Computed values

At the PBEsol level, BiTl2YSe2S2 [#10] shows a hole conductivity effective mass (directional harmonic mean) of 0.398 m0, a polycrystalline shear modulus in the Voigt-Reuss-Hill approximation of 24.84 GPa, a VRH Young's modulus of 63.24 GPa, a maximum phonon frequency at Γ (simulation cell) of 238.7 cm-1, a mixing enthalpy with respect to P2/m YTl2BiS4 and P2/m YTl2BiSe4 of 2.005 meV/atom and a Poisson's ratio ν_H in the Hill approximation of 0.273.